Computed values

DFT (PBEsol) predicts that rhombohedral La2MnSn (R3m, #160) (remark: not the ground state) has a ΔEf of -0.15 eV atom⁻¹.
DFT (r2SCAN) predicts that Li2InAlSe2S2 (C2) has a static dielectric constant κ of 7.5.